Calculated properties

MgIn2Se4 in Fd-3m, neutral Mg interstitial, 28-atom cell, from the pure elements / r2SCAN+D3(BJ)-ATM / formation energy 0.12 eV
BaCo₂B₂ in I4/mmm, neutral V_B defect, 25-atom cell, from the pure elements / DFT-PBEsol / formation energy 2.40 eV
VMoF₆ in R3̄, neutral v_Mo defect, 32-atom cell, from the pure elements / r2SCAN+rVV10 / formation energy 3.09 eV
SrSn₂Se₃ in P3̄m1, neutral V_Sn defect, 24-atom cell, from the pure elements / DFT-r2SCAN / formation energy 1.12 eV
EuCuSb in P63/mmc, neutral Sb-on-Cu antisite, 24-atom cell, from the pure elements / DFT-HSE06 (remark: doubtful: it includes the strain energy of another functional's geometry) / formation energy 1.98 eV
Sn2Pt2S7Te in Cm, neutral Sn-on-Pt antisite, 24-atom cell, from the pure elements / DFT-r2SCAN / formation energy 0.08 eV
Sc3ZrPd12 in P4/mmm, neutral Zr-on-Pd antisite (site 2 of 5), 32-atom cell, from the pure elements / DFT-r2SCAN / formation energy 1.87 eV
AgCuIn₂Se₂Te₂ in C2, neutral In_Te defect, 32-atom cell, from the pure elements / DFT-r2SCAN / formation energy 1.62 eV
Y3Pd8Cu in Cm, neutral C interstitial, 36-atom cell, from the pure elements / PET-OMAD-S (machine-learned potential) / formation energy 1.25 eV
Cd₄SSe₃ in Pmm2, neutral V_Cd defect (next to 2 S and 2 Se), 32-atom cell, from the pure elements / PET-MAD-S 1.6 (machine-learned potential) / formation energy 3.65 eV
Ga5P4Sb in Cm, neutral Ga vacancy (site 5 of 5), 30-atom cell, from the pure elements / DFT-r2SCAN / formation energy 4.23 eV
In4AlP2As3 in Imm2, neutral As-on-In antisite (site 3 of 4), 30-atom cell, from the pure elements / DFT-PBEsol / formation energy 1.76 eV
Y₄AgSeS₂ in P2/m, neutral Se_S defect (site 1 of 2), 32-atom cell, from the pure elements / DFT (LDA) (remark: doubtful: it includes the strain energy of another functional's geometry) / formation energy 0.55 eV
Co₇Ni₂ in P3̄1m, neutral Ni_Co defect (next to 6 Co and 6 Ni), 27-atom cell, Ni-rich / r2SCAN+rVV10 / formation energy 0.06 eV
Pt₅SnSb in P4/mmm, neutral V_Pt defect (10-fold site), 28-atom cell, from the pure elements / BEEF-vdW (remark: doubtful: it includes the strain energy of another functional's geometry) / formation energy 0.45 eV
InGa₆Sb₇ in P1, neutral V_Sb defect (site 2 of 7), 28-atom cell, from the pure elements / r2SCAN+D3(BJ) / formation energy 2.60 eV
Ag2CdSnSe4 in Pm, neutral Sn-on-Cd antisite, 32-atom cell, from the pure elements / DFT-PBEsol / formation energy 0.05 eV
Zr₃AuC in Cmcm, neutral V_Zr defect (15-fold site), 30-atom cell, from the pure elements / DFT-r2SCAN / formation energy 4.31 eV
Fe₄GaGe₃ in R3, neutral V_Ga defect, 32-atom cell, from the pure elements / DFT-r2SCAN (remark: doubtful) / formation energy 1.20 eV
Ga₈TeSe₃S₄ in Pm, neutral V_Se defect (site 1 of 3), 32-atom cell, from the pure elements / optPBE-vdW (remark: doubtful: it includes the strain energy of another functional's geometry) / formation energy 2.57 eV
Ta3TiVC5 in I4mm, neutral C vacancy (next to 5 Ta and 1 Ti), 50-atom cell, from the pure elements / DFT-PBEsol / formation energy 0.51 eV
HfW₂C₂ in R3̄m, neutral W_Hf defect, 35-atom cell, from the pure elements / DFT-PBEsol / formation energy 2.43 eV
Zn2Cr3GaSe8 in R-3m, neutral Ga-on-Cr antisite, 28-atom cell, from the pure elements / DFT-r2SCAN (remark: not the ground state) / formation energy 0.85 eV
Cd₂HgZn₂S₅ in Cm, neutral V_Zn defect (site 2 of 2), 30-atom cell, from the pure elements / PBEsol+D3 (remark: doubtful: it includes the strain energy of another functional's geometry) / formation energy 4.15 eV
Mg₂Ga₃AlO₈ in C2/m, neutral Liᵢ defect, 28-atom cell, from the pure elements / DFT-PBEsol / formation energy 2.11 eV
MoPt₁₂In₃ in P4/mmm, neutral V_In defect (site 2 of 2), 32-atom cell, from the pure elements / PET-OMat-S (machine-learned potential) / formation energy 2.38 eV
BaPd₄B in Pnma, neutral Pdᵢ defect, 24-atom cell, from the pure elements / r2SCAN+rVV10 / formation energy 2.46 eV
V₂Ru in I4/mmm, neutral Bᵢ defect, 27-atom cell, Ru-rich / DFT (LDA) (remark: doubtful: it includes the strain energy of another functional's geometry) / formation energy 1.23 eV
CaY₂Cu₂Al₇ in C2/m, neutral Cᵢ defect, 36-atom cell, from the pure elements / SG4 (remark: doubtful: it includes the strain energy of another functional's geometry) / formation energy 1.60 eV
Mg₂Cd₄SeTe₅ in Pmm2, neutral V_Te defect (site 3 of 5), 24-atom cell, from the pure elements / DFT-PBEsol / formation energy 2.34 eV
Si₁₁C in P4̄m2, neutral V_Si defect (site 4 of 6), 48-atom cell, Si-rich / DFT-r2SCAN / formation energy 3.32 eV
Hf₄TiCrC₄ in C2/m, neutral V_C defect (next to 1 Cr, 3 Hf and 2 Ti), 30-atom cell, from the pure elements / DFT-r2SCAN / formation energy 2.22 eV